First-principles data

Compound & Case & Theory & Remark & Hf 4f7/2 BE (vs. E$_{vac}$ of the adsorbate-free surface, one-point calibration to experiment) [eV] \\
\hline
hydroxylated monoclinic HfO$_2$($\bar{1}$11) surface (2.3 terminal OH/nm², 2.3 bridging OH/nm²) & surface Hf atom (bonded to 6 O, and to C and Zn of the adsorbate; 1.6 Å below the adsorbate-free surface's top heavy atom) beside intact adsorbed ZnMe2, adsorbed at an areal density of 0.76/nm² & HSE06 ΔSCF on r2SCAN+rVV10 geometries & its lab check passed, but had no case like this; its calibration, in a metal, may not carry over; less sure for a transition metal in a compound & 21.51 \\